First-principles data

We ran r2SCAN+rVV10 on one He atom in amorphous phase of La2Si2O7 (at one cell's bottleneck, in a ring of 3 La, 1 Si and 4 O atoms, centred 1.87 Å from the nearest atom of the undisturbed glass, closest contact He to O 2.09 Å, at the transition state) (remark: a learned potential made the glass) and found that its QTAIM charge of He is -0.04 e, its maximum atomic displacement of the glass is 0.30 Å and its strain energy stored in the glass is 0.27 eV.

We ran r2SCAN+rVV10 on one He atom in amorphous phase of SnO2 (site of lowest insertion energy in one supercell, nearest atom of the unperturbed glass 2.7 Å from its center, tightest contact He–O 2.71 Å, thermal motion neglected) (remark: a learned potential made the glass) and found that its QTAIM charge of He is -0.02 e, its maximum atomic displacement of the glass is 0.02 Å and its strain energy stored in the glass is 0.00 eV.

We ran r2SCAN+rVV10 on one He atom in amorphous As2Se3 (at one cell's bottleneck, centred 2.15 Å from the nearest atom of the undisturbed glass, closest contact He to Se 2.62 Å, at the transition state) (remark: a learned potential made the glass; the top is approximate, as no saddle converged) and found that its QTAIM charge of He is -0.04 e, its maximum atomic displacement of the glass is 0.54 Å and its strain energy stored in the glass is 0.14 eV.

We ran r2SCAN+rVV10 on one He atom in amorphous phase of GeO2 (site of lowest insertion energy in one supercell, nearest atom of the unperturbed glass 3.26 Å from its center, tightest contact He–O 3.26 Å, thermal motion neglected) (remark: a learned potential made the glass) and found that its QTAIM charge of He is -0.01 e, its maximum atomic displacement of the glass is 0.01 Å and its strain energy stored in the glass is 0.00 eV.